Computed values

[HSE06 + one-dimensional multiphonon theory] IGZO in P2/m, no. 10, pair made of interstitial hydrogen and a native oxygen interstitial, ordered cations, spin moment of 1 μB in the 0 charge state and 0 μB in the -1 charge state (remark: one charge is never the lowest (negative U); near or past the s-wave limit, so it only shows fast capture; such values missed their lab check badly, and real capture can be far faster): direct multiphonon capture cross-section at 300 K (hole capture at charge -1) = 3.8e-13 cm², direct multiphonon capture cross-section at 150 K (hole capture at charge -1) = 6.3e-13 cm², direct multiphonon capture cross-section at 450 K (hole capture at charge -1) = 3.3e-13 cm², direct multiphonon capture coefficient at 300 K (hole capture at charge -1) = 3.1e-06 cm³/s, activation energy of the capture cross-section near 300 K (hole capture at charge -1) = -0.01 eV